Simulation summary

ωB97M-V/SMD//B3LYP-D4 with no outer waters predicts that aqueous-phase C6H10NO6⁺ (singlet, protonated at amine N and carboxyl O ×3; ligand, in any protonation state: nitrilotriacetate) has a HOMO energy of -11.356 eV, a LUMO energy (may be a diffuse state) of 0.717 eV, a continuum solvation energy of -314.2 kJ/mol and a dipole moment (about the center of mass) of 7.92 D.
scalar-relativistic r2SCAN predicts that an isolated system of one neutral ruthenium atom and one neutral rhenium atom (lowest electronic state found) has a highest occupied orbital energy (0.35 Å apart) of -2.58 eV, a highest occupied orbital energy (0.4 Å apart) of -3.73 eV, a highest occupied orbital energy (0.45 Å apart) of -3.89 eV, a highest occupied orbital energy (0.5 Å apart) of -3.73 eV, a highest occupied orbital energy (0.6 Å apart) of -2.74 eV and a highest occupied orbital energy (0.7 Å apart) of -4.33 eV.
optB88-vdW//rev-vdW-DF2 predicts that the (001) surface of Al3Ta (I4/mmm) (outer planes as cut: AlTa/Al2/AlTa/Al2 at depths of 0.0/2.1/4.3/6.4 Å, axes: 3.8 × 3.8 × 8.6 Å) (remark: not checked against measurements) has a work function of 4.60 eV. Experiment gives Al3Ta (phase not stated) a work function of 3 eV (1500 K, approximate).
optB88-vdW//rev-vdW-DF2 gives the reaction H2* + F* → HF* + H* on Mo(110) precovered with 10.7 F per nm² (1.12 nm² cell) (remark: not checked against measurements; an adsorbed state may be short-lived; the layer rearranges into a higher form than its reference, and a lower one may exist; the layer has a lower arrangement that the search missed) a reaction energy (each species adsorbed separately) of 0.35 eV.
r2SCAN+rVV10 gives a single Ir adatom on bare NiSi(010), in the setting Pnma, whose b is the shortest axis (remark: this method missed its lab check on metal adatoms; the adatom is metastable, as it's lower once it enters or rearranges the surface; the thin slab distorts; the surface is metastable, as it has a lower form) an adsorption energy from the free atom (negative if bound) of -8.200 eV.
PBEsol ΔSCF on r2SCAN+rVV10 geometries gives a surface Al atom (bonded to 3 O, and to N of the adsorbate; 0.4 Å above the adsorbate-free surface's top heavy atom) beside intact adsorbed SiMe3(NHSiMe3) on clean (0001)-oriented α-Al2O3 surface (coverage 0.73 per nm²) (remark: its lab check passed, but had no case like this; its calibration, in a metal, may not carry over) a core-level Al 2p3/2 binding energy (from the vacuum level of the adsorbate-free surface, calibrated to one measured line) of 78.27 eV.
a collision-limit estimate on r2SCAN-D4//PBE0-D3(BJ) predicts that the gas-phase reaction Ru(C4H6)(CO)3 → Ru(CO)3 + butadiene (C4H6: butadiene) (remark: not checked against measurements) has a log10 of an upper bound on the high-pressure rate constant in s⁻¹ (200 °C) of -9.3, a log10 of an upper bound on the high-pressure rate constant in s⁻¹ (300 °C) of -4.1 and a log10 of an upper bound on the high-pressure rate constant in s⁻¹ (400 °C) of -0.5.
scalar-relativistic PBE0 gives an isolated system of one neutral nickel atom and one neutral tungsten atom (lowest electronic state found, relative to the separate atoms) (remark: not checked against measurements) an interaction energy (0.35 Å apart) of 7386.7 eV, an interaction energy (0.4 Å apart) of 4971.1 eV, an interaction energy (0.45 Å apart) of 3461.9 eV, an interaction energy (0.5 Å apart) of 2478.3 eV, an interaction energy (0.6 Å apart) of 1324.8 eV and an interaction energy (0.7 Å apart) of 714.9 eV.
r2SCAN-D4//ωB97X-D3(BJ) predicts that the gas-phase dissociative ionization e⁻ + SiF3(hfac) → SiF2(hfac) + F⁺ + 2 e⁻ (hfac: hexafluoroacetylacetonato) (remark: not checked against measurements) has a thermochemical threshold energy at 0 K of 21.86 eV.
PBEsol gives tantalum at the Σ5 (310)[001] symmetric tilt grain boundary in fcc rhodium (one solute atom per 0.91 nm²) (remark: the same calculation in r2SCAN missed its lab check) a segregation energy from a substitutional site in bulk Rh (negative if bound) (most stable site) of -0.22 eV.
HSE06 on r2SCAN geometries gives an O atom (bonded to 1 In and 2 Ga at 1.93 to 2.18 Å) in amorphous indium-gallium oxide (1:1 In:Ga) (defect-free, quenched sample 1) (remark: such values missed their lab check; a learned potential made the glass) a quadrupole coupling C_Q of ¹⁷O of 5.05 MHz.
r2SCAN+rVV10//rev-vdW-DF2 predicts that the reaction Cu(P(CH3)3)(acac)(g) + 3 Al(CH3)3(g) → CuAl2(s) + Al(acac)(CH3)2(g) + P(CH3)3(g) + 7/3 CH3CCH(g) + 35/6 H2(g) (acac: acetylacetonate) (remark: this method missed its lab check, putting depositions too far uphill) has an electronic reaction energy of 4.35 eV, a reaction free energy with each gas at 1 bar (200 °C) of 0.40 eV, a reaction free energy with each gas at 1 bar (300 °C) of -0.22 eV and a reaction free energy with each gas at 1 bar (400 °C) of -0.85 eV.
DD-PBE0 on HSE06 geometries predicts that the As–P complex (As_Si–P_Si) in alpha-quartz silicon dioxide (charge -1, spin 1/2, about C1 symmetry, nucleus: O with 2 Si at 1.61 to 1.64 Å, 3.19 Å from the atom with the most spin) (remark: this charge is never the stable one) has an isotropic ¹⁷O hyperfine coupling a of -9.44 MHz, an axial ¹⁷O hyperfine coupling b (A∥ = a + 2b) of -3.51 MHz, a quadrupole coupling eQVzz/h of ¹⁷O of -5.51 MHz and a net spin on the atom (in its Voronoi cell) of 0.037 electrons.
r2SCAN predicts that H interstitial in amorphous InGaZnO4 (168-atom sample no. 5, Fermi level at the conduction band minimum, against ½H2) (remark: a learned potential made the glass; not checked against measurements) has a formation energy at the most stable site (charge +1) of -1.16 eV and a formation energy at the most stable site (charge -1, counting only the hydride at -1) of 0.62 eV.
transition-state theory on optB88-vdW//r2SCAN+rVV10 gives (tert-butyl)phosphine adsorbed on a-Si2N2O (NH2: 1.7 nm⁻², OH: 3.4 nm⁻², NH: 3.4 nm⁻²) (1.18 nm² cell) (remark: not checked against measurements; one patch of a glass that a learned potential made; the slab has a lower form) a Arrhenius activation energy of molecular desorption (250 °C) of 0.53 eV, a log10 of the rate constant of molecular desorption in s⁻¹ (150 °C) of 9.8, a log10 of the rate constant of molecular desorption in s⁻¹ (250 °C) of 11.0, a log10 of the rate constant of molecular desorption in s⁻¹ (350 °C) of 11.8 and a log10 of the rate constant of molecular desorption in s⁻¹ (450 °C) of 12.4.
r2SCAN gives tungsten (Im-3m) (in shear on (112) along [11-1], other stresses relaxed) a lowest phonon frequency (over a small supercell's wavevectors without the translations, negative if imaginary, at 21% shear strain) of 2.77 THz and a lowest phonon frequency (over a small supercell's wavevectors without the translations, negative if imaginary, at 28% shear strain) of 1.92 THz.